compound; space group; case; theory; remark; result
single Ga atom adsorbed on Ir(111); -; -; r²SCAN+rVV10; -; "distance to the nearest Ir atom (at the easiest hop's saddle) 2.46 Å; height above the clean surface's outermost atom (at the easiest hop's saddle) 2.05 Å; Bader charge (at the easiest hop's saddle) 0.50 e; magnitude of its Hirshfeld spin moment (at the easiest hop's saddle) 0.00 μB"
cubic yttrium(III) oxide; -; Al-on-Y substitution next to an Al-on-Y substitution (Al_{Y}–Al_{Y}), charge 0, C1 symmetry, local vibrational mode: the 3rd highest of 3, mostly of atoms other than the defect's Al and Al; DFT (r2SCAN); "the structure may be metastable in r2SCAN; may lie within the host's longitudinal optical band"; "share of the mode's kinetic energy (on an O 1.85 Å from the defect's Al, the lower in share of 2 such) 0.04; share of the mode's kinetic energy (on an O 1.99 Å from the defect's Al) 0.03; share of the mode's kinetic energy (on the defect's Al with the shorter distance to its nearest O) 0.02"
the gas-phase protolysis SiCl(CH3)(NH2)2 + NH3 → SiCl(NH2)3 + CH4; -; -; transition-state theory with Eckart tunneling on PW6B95-D3(BJ)//ωB97X-D3(BJ); the same calculation in ωB97M-V missed its lab check on rates; "log10 of the rate constant in cm³ molecule⁻¹ s⁻¹ (100 °C, high-pressure limit) -36.3; log10 of the rate constant in cm³ molecule⁻¹ s⁻¹ (200 °C, high-pressure limit) -31.9; log10 of the rate constant in cm³ molecule⁻¹ s⁻¹ (300 °C, high-pressure limit) -28.9; log10 of the rate constant in cm³ molecule⁻¹ s⁻¹ (400 °C, high-pressure limit) -26.8"
Co(CO)3 adsorbed on Si-terminated CoSi2(111) precovered with 5.4 N per nm²; -; 1.12 nm² cell; RPBE//rev-vdW-DF2; "the same calculation in rev-vdW-DF2 missed its lab check on clean surfaces; the surface itself rearranges; the layer has a lower arrangement that the search missed; may include a further rebuilding of the surface; the layer is metastable"; formation energy (against Co(s), CH4(g), H2O(g) and H2(g)) 4.81 eV
reaction Rh(acac)(CO)2* → Rh(acac)(CO)* + CO* on Rh(211) precovered with 7.3 CO per nm²; -; 1.78 nm² cell, acac: acetylacetonate; rev-vdW-DF2; -; "Rh-C distance in the transition state (breaking bond) 2.63 Å; magnitude of the transition state's imaginary frequency (rigid slab) 79 cm-1; net Bader charge on the adsorbate in the transition state -0.07 e; zero-point correction to the forward barrier -0.01 eV"
reaction H2* → 2 H* on Si-terminated IrSi(011) (axes b < a < c) precovered with 8.9 Cl per nm²; -; surface cell area 1.57 nm²; rev-vdW-DF2; -; "H-H distance in the transition state (breaking bond) 1.09 Å; magnitude of the transition state's imaginary frequency (rigid slab) 583 cm-1; net Bader charge on the adsorbate in the transition state 0.04 e; zero-point correction to the forward barrier -0.07 eV"
amorphous mixed oxide of indium, gallium and zinc in the atomic proportions 5:1:6; -; "Zn atom (bonded to 4 O; 3.34 Å from the defect) at interstitial H (charge -1; as H on metal; nearest metals Zn at 1.7 Å, In at 1.9 Å, Zn at 2.2 Å, Zn at 3.3 Å and In at 3.5 Å)"; HSE06 on r²SCAN geometries; "such values missed their lab check; a learned potential made the glass; usually not the lowest form at this charge"; quadrupole coupling C_Q of ⁶⁷Zn 26.6 MHz
reaction TiI4(g) + 10 SiH2I2(g) → TiSi2(s) + 8 SiHI3(g) + 6 H2(g); -; -; rev-vdW-DF2; this method missed its lab check, putting depositions too far uphill; "electronic reaction energy -0.37 eV; reaction free energy with each gas at 1 bar (200 °C) -1.55 eV; reaction free energy with each gas at 1 bar (300 °C) -1.76 eV; reaction free energy with each gas at 1 bar (400 °C) -1.99 eV"
SiI3N(CH3)2(a) → SiI2N(CH3)2(a) + I(a) on Ti5Si3(0001)-Si/Ti; -; -; rev-vdW-DF2; "this method missed its lab check; the program warned about an electronic state; it probably has a faster way to split; the saddle is mainly another motion than the bond's breaking"; "activation barrier from the adsorbed reactant 0.03 eV; energy of the transition state relative to the gas-phase reactant -1.97 eV"
transition state 2 for aqueous-phase rupture of the Si–Ge bond by H₂O in a Si(GeH3)(OH)F-GeH3 cluster representing SiGe; -; "3 further explicit waters, in pure water, associative path; at this point: Si-Ge breaks"; B3LYP-D4/C-PCM; -; "Si-Ge distance (bond to the leaving group) 3.059 Å; magnitude of the imaginary frequency 94 cm-1"
amorphous-phase In2O3; -; "O atom (bonded to 4 In; 3.58 Å from the defect) at an O vacancy (charge 0; the missing O was bonded to 4 In; nearest metals In at 1.8 Å, In at 1.9 Å, In at 2.2 Å, In at 2.9 Å and In at 3.5 Å)"; LAK on r²SCAN geometries; "such values missed their lab check; a learned potential made the glass; it may ionize in a larger cell"; quadrupole coupling C_Q of ¹⁷O 4.81 MHz
SiO2 over Si3N4; -; "Si dangling bond (backed by three N) with added Br (charge 0; 2.6 Å into the amorphous Si3N4 from the interface; nearest its centre are Br at 1.1 Å, Si at 1.1 Å and N at 2.3 Å) in a stack"; PBEsol on HSE06 geometries; "atoms' shifts narrowly missed their lab check; one small model of the interface"; "initial-state Si 2p binding-energy shift caused by the defect (one atom 1.1 Å from the defect's centre) 0.79 eV; initial-state N 1s binding-energy shift caused by the defect (one atom 2.3 Å from the defect's centre, the lower in value of 2 sorts there) 0.12 eV; initial-state N 1s binding-energy shift caused by the defect (one atom 2.3 Å from the defect's centre, the higher in value of 2 sorts there) 0.18 eV; initial-state N 1s binding-energy shift caused by the defect (one atom 2.4 Å from the defect's centre) 0.18 eV; initial-state O 1s binding-energy shift caused by the defect (one atom 2.9 Å from the defect's centre) -0.13 eV; initial-state Si 2p binding-energy shift caused by the defect (one atom 3.0 Å from the defect's centre) 0.00 eV"
amorphous In-Ga-Zn oxide (In:Ga:Zn = 3:2:1); -; In atom (bonded to 6 O at 2.02 to 2.50 Å), defect-free, quenched sample 5; r²SCAN with semicore states; "such values missed their lab check, which had only other elements; a learned potential made the glass"; quadrupole coupling C_Q of ¹¹⁵In -301 MHz
the reaction cyclo[C(CH3)(NCH3)N(CH3)SiH]* → SiHN(C(CH3)(NCH3))(CH3)* on Ni/Si-terminated NiSi(010) (axes b < a < c); -; -; harmonic transition-state theory on r²SCAN+rVV10//rev-vdW-DF2; the same calculation in rev-vdW-DF2 missed its lab check on barriers; "log10 of the forward rate constant in s⁻¹ (200 °C) 11.1; log10 of the forward rate constant in s⁻¹ (300 °C) 11.4; log10 of the forward rate constant in s⁻¹ (400 °C) 11.6; log10 of the backward rate constant in s⁻¹ (300 °C) 5.9"
NiAl; Pm-3m; Nb migration by the vacancy mechanism, on Al's site, paired with a vacancy of Al; PBEsol on r²SCAN geometries; "not checked against measurements; an upper bound; activation energies built on it missed their lab check"; "migration barrier (in all three dimensions) 2.06 eV; top of the highest hop in which the guest moves (above the lowest guest-vacancy pair) 1.79 eV"
hafnium zirconate (HfZrO4); Pc, monoclinic; W-on-Hf substitution (W_{Hf}), polar orthorhombic phase, Hf and Zr in alternate (001) planes, charge +1, spin 1/2, about C1 symmetry, nucleus: W with 7 O at 1.93 to 2.21 Å, part of the defect and with the most spin; hybrid DFT (HSE06); "transition-metal guests' couplings missed their lab check; the orbital term is left out, and may be large; the isotropic part lacks core polarization; in a test radical the isotropic part was over 25% off the all-electron value"; axial ¹⁸³W hyperfine coupling b (A∥ = a + 2b) -33.9 MHz
Ru(10-10) with 1.1 Cl per nm² on its terrace; -; etch step *RuO + *Cl → RuOCl(g) (the Ru is an adatom, and takes Cl from the terrace), 0.92 nm² cell; rev-vdW-DF2//r²SCAN+rVV10; "not checked against measurements; its electronic state is in doubt; r2SCAN+rVV10's magnetism here may be an artefact; the open-shell product is less sure"; "reaction energy (to the separated products) 6.61 eV; desorption energy of the gaseous product 6.61 eV; desorption energy of the gaseous product (from its lowest adsorbed form found) 7.01 eV"
4H-carborundum; -; C-on-Si antisite next to a C self-interstitial (C_{Si}–C_{i}), 4H polytype, charge -1, spin 1/2, on the quasi-cubic site of Si, about Cs symmetry, nucleus: C with 4 Si at 1.86 to 1.89 Å, 4.29 Å from the atom with the most spin, mean of 2 alike; hybrid DFT (HSE06); -; "isotropic ¹³C hyperfine coupling a 10.5 MHz; axial ¹³C hyperfine coupling b (A∥ = a + 2b) 1.05 MHz; net spin on the atom (in its Voronoi cell) 0.010 electrons; net s spin on the atom (in its PAW sphere) 0.002 electrons; net p spin on the atom (in its PAW sphere) 0.004 electrons"
alpha-quartz silicon(IV) oxide; -; Zr-on-Si substitution next to an O self-interstitial (Zr_{Si}–O_{i}), charge -1, spin 1/2, about C1 symmetry, nucleus: O with 1 Si at 1.79 Å, 1 O at 2.04 Å and 1 Zr at 2.06 Å, part of the defect and with the most spin; r²SCAN on HSE06 geometries; -; "quadrupole coupling eQVzz/h of ¹⁷O -8.11 MHz; net spin on the atom (in its Voronoi cell) 0.572 electrons"
zinc-blende gallium monoarsenide; -; Cr_{i} diffusion, path: the lowest for long-range travel, charge +1; DFT (r2SCAN); -; migration barrier 0.46 eV
unpassivated clean GaSb(110) surface; -; "reaction PH3(g) → PH2* + H* (dissociative adsorption; PH2 goes to the Ga atom and H to the Sb atom) at two bonded surface atoms (bare Ga and bare Sb), 1.58 nm² surface cell"; r²SCAN+rVV10; -; "length of the new P-Ga bond in the product 2.33 Å; length of the new H-Sb bond in the product 1.77 Å"
hydroxylated (001) face of anatase-phase TiO2 bearing 4.7 terminal OH groups per square nanometer; -; "N atom (in H3N2; bonded to H and N, and to Ti of the surface; accepting an H bond from O) of the adsorbed product of the step OH* + N2H4 → NHNH2* + H2O, coverage 0.78 × 10¹⁴ cm⁻²"; HSE06 ΔSCF on r²SCAN+rVV10 geometries; "the real surface's full reconstruction is left out; the product may have lower forms"; core-level N 1s binding energy (from the vacuum level of the adsorbate-free surface, calibrated to one measured line) 404.87 eV
the transition state of the gas-phase protolysis Ir(CH2CHCHCH2)Cp + HI → Ir(CH2CHCHCH2)I + CpH; -; singlet path; ωB97X-D3(BJ); -; "H-C distance (forming bond) 1.16 Å; H-C Mayer bond order (forming bond) 0.74"
β-Si3N4(0001) surface with 6.0 NH2 groups and 6.0 NH groups per nm²; -; etch step (*N)2(*NH)SiCl + Cl2(g) → (*N)(*NH)SiCl2 + *NCl (Cl2 breaking the Si-N back bond (to *N)), 1.50 nm² surface cell; HSE06-D3(BJ)//r²SCAN+rVV10 with a ωB97M-V cluster correction; "r2SCAN+rVV10 missed its lab check on barriers; a lower path may exist"; "activation barrier (from the adsorbed state) 3.57 eV; transition-state energy (relative to the separated reactants) 3.08 eV; reverse barrier (from an intermediate) 0.99 eV; overall barrier (largest rise from any state to a later one) 3.57 eV"